IrMoO<sub>5</sub> [No. 38] by PET-OMat-S (machine-learned potential) (remark: without LO-TO splitting) -> highest optical phonon frequency at Γ 824 cm^-1